Computed values

LDA (VWN) run on IrRuSc2 in P4/mmm, no. 123, on the lattice of Sc2RuNi finished: calculated band gap = 0.00 eV
PET-OMat-S (machine-learned potential) run on La2ZrTaGe2 in Immm (remark: without LO-TO splitting) finished: highest zone-center phonon = 194 cm-1
SCAN+rVV10 run on WNbS2Se2 in R3m finished: calculated band gap = 0.00 eV
HSE run on CuNiLaSi in P-6m2, no. 187 (remark: doubtful: it includes the strain energy of another functional's geometry) finished: formation energy = -0.54 eV/atom
GGA-PBEsol run on Ni5Pd in P-6m2, no. 187 finished: transverse speed of sound in a polycrystal = 2.793 km/s, elastic Debye temperature = 416.5 K
GGA-PBEsol run on IrZrP in P-62m, no. 189 finished: elastic constant C33 = 307.1 GPa, elastic constant C44 = 68.98 GPa, Poisson's ratio (Hill average) = 0.346, longitudinal speed of sound in a polycrystal = 5.436 km/s, transverse speed of sound in a polycrystal = 2.634 km/s, elastic Debye temperature = 356.0 K
HSE run on In3Y2La in P4/mmm, no. 123 finished: density of states within about 0.2 eV of the Fermi level = 0.416 states/eV per atom
optPBE-vdW run on CoRu2 in P63/mmc, no. 194, on the lattice of Fe2Co finished: calculated band gap = 0.00 eV
r²SCAN run on ZrBaAs2O8 in P-3, no. 147 finished: volume = 15.7 Å³/atom
MACE-MPA-0 (machine-learned potential) run on Sn5PbTe6 in C2/m, no. 12 finished: bulk modulus = 37 GPa
optB88-vdW run on ZrSeTe in P-3m1 finished: volume = 28.9 Å³/atom
HSE run on TiSc2O in P63/mmc, no. 194 finished: lowest optical phonon at the zone centre (negative if imaginary) = 81.85 cm⁻¹
MACE-MPA-0 (machine-learned potential) run on AlAgTa in Imma, no. 74 finished: shear modulus (Hill average) = 73.49 GPa, Young's modulus (Hill average) = 189.6 GPa, Poisson's ratio (Hill average) = 0.290, longitudinal speed of sound in a polycrystal = 4.831 km/s, transverse speed of sound in a polycrystal = 2.629 km/s, elastic Debye temperature = 343.4 K
GGA-PBEsol run on Ga2Pd2LuBa in P-3m1, no. 164 finished: formation energy = -0.76 eV/atom
r²SCAN run on V2Co3 in I4/mmm (remark: without LO-TO splitting) finished: highest zone-center phonon = 294 cm-1
PBEsol+SOC run on SnMgCa in P63mc, no. 186 (remark: doubtful: it includes the strain energy of another functional's geometry) finished: formation energy = -0.56 eV/atom
LDA run on ordered In0.5Ga0.5S in R3m, no. 160, -0.5% uniaxial strain along [0001] finished: energy relative to the unstrained cell = 0.062 meV/atom, uniaxial stress, positive in tension = -0.196 GPa
HSE run on VAu in P4/mmm finished: density of states within about 0.4 eV of the Fermi level = 0.698 states/eV per atom, highest zone-centre vibration of the computed cell = 243.7 cm⁻¹
MS-B86bl run on In2Pt2Sr in I4/mmm, no. 139 finished: volume = 23.2 Å³/atom
MS2 run on Co3NiSi4 in R3 finished: density of states within about 0.2 eV of the Fermi level = 0.387 states/eV per atom
SG4 run on 33R-silicon carbide, -1.5% biaxial strain in the (0001) plane finished: calculated smallest direct gap = 2.897 eV [observed: unstrained SiC (3C, F-43m): smallest direct gap 6.0 eV (298 K)]
r²SCAN run on NbTi2N3 in I4/mmm, no. 139 finished: density of states within about 0.2 eV of the Fermi level = 0.426 states/eV per atom, shear modulus (Hill average) = 180.3 GPa, Young's modulus (Hill average) = 451.6 GPa, elastic constant C11 = 535.6 GPa, elastic constant C12 = 235.4 GPa, elastic constant C13 = 138.8 GPa
GLLB-SC run on ZnPbSSe in P63mc, no. 186 finished: calculated band gap = 2.29 eV
PET-OMAD-S (machine-learned potential) run on AlGaSe3 in R3c, no. 161 finished: elastic constant C44 = 21.38 GPa, Poisson's ratio (Hill average) = 0.328, longitudinal speed of sound in a polycrystal = 4.651 km/s, transverse speed of sound in a polycrystal = 2.355 km/s, elastic Debye temperature = 285.7 K